First-principles data

InP(110) (clean surface), reaction AsH2C(CH3)3(g) → AsHC(CH3)3* + H* (dissociative adsorption; AsHC(CH3)3 goes to the In atom and H to the P atom) at two bonded surface atoms (bare In and bare P), cell area 1.47 nm²; r2SCAN+rVV10; length of the new As-In bond in the product 2.62 Å; length of the new H-P bond in the product 1.42 Å